* monoclinic InGaO3 (No. 8), [010] axis strained by -3.6%, remaining dimensions unchanged: HSE03 theoretical band gap 2.67 eV; vs measured: unstrained InGaO3 (β-Ga2O3 type, C2/m): band gap 3.3 eV (approximate)
* brookite (titanium dioxide), (001)-plane biaxial strain: +1%: PBEsol theoretical band gap 2.33 eV; vs measured: unstrained TiO2 (brookite, Pbca): band gap 3.2 eV (approximate)
* Mg2CdO3 (C2/m): PBE theoretical band gap 2.03 eV
* Pt3PdSi4 (Pm), +1.5% uniaxial strain along [100], other dimensions held: RPBE+SOC theoretical band gap 0.00 eV
* trigonal Ge2SbInSe5 (No. 156): HSE06@PBE theoretical band gap 0.93 eV
* orthorhombic HfSnO4 (No. 65), (001)-plane biaxial strain: -1%: HSE06 theoretical band gap 4.18 eV
* ZrGeSi2O8 (P3), at 8 GPa: PBE0@PBE theoretical band gap 7.35 eV
* Y2O3 (P21/m), -0.75% biaxial strain in the (010) plane: PBE0@PBE theoretical band gap 5.28 eV; vs measured: unstrained Y2O3 (cubic, Ia-3): band gap 5.6 eV